With r²SCAN+rVV10, we obtain for the (120) surface of Al2MgGeAs4 [Pmn21] a surface energy of 0.8 J/m2.
Calculations on Mg32Cs8Sb3As21 [P4mm] with HSE06 hybrid DFT yield a calculated band gap with spin-orbit coupling of 1.70 eV.
With the study of adsorption in the RPA (on RPBE's orbitals and r²SCAN's structures), we obtain for the (010) surface of calcium hafnium oxide (Ca2HfO4) [Pbam] (sites: 1) an adsorption energy of H in the RPA of 0.97 eV.
With r2SCAN meta-GGA, we obtain for hafnium indium aluminum nitride (Hf8In2Al2N5) [R-3m] a volume of 15 Å³/atom.
With r2SCAN meta-GGA, we obtain for barium tin oxide (Ba9Sn4O17) [I-4] a volume of 17 Å³/atom.
Calculations on NpB6O12 [R-3] with r²SCAN+rVV10 yield a shear modulus of 26 GPa and a Young's modulus of 66 GPa.
With r²SCAN+rVV10, we obtain for Dy2O2I [P-3m1] a volume of 20 Å³/atom.
Calculations on C49 HfGe2 with r2SCAN meta-GGA yield a formation energy of -0.5 eV/atom.
Calculations on the Sc-Co-Ga compound ScCo7Ga16 [P1] with r2SCAN meta-GGA yield a formation energy of -0.2 eV/atom.
Calculations on cobalt gallium oxide (CoGa5O9) [P-1] with HSE06 hybrid DFT yield a calculated band gap of 4.1 eV.
With r2SCAN meta-GGA, we obtain for Ta2FeOsAl2 [Cmcm] a mean energy of a set of vacancies of 2.69 eV.
Calculations on lithium platinum phosphide (Li2Pt3P) [P4332] with r2SCAN meta-GGA yield a volume of 15 Å³/atom.